Simulation summary

1. Ag3Pd5 [Cm]: MACE-MPA-0 (machine-learned potential) energy relative to the Imm2 ordering -3.780 meV per atom